Compound	Space group	Theory	Theoretical least direct gap [eV]	Theoretical band gap with spin-orbit coupling [eV]
NaNpP2O7	C2	r2SCAN+U	2.45	2.03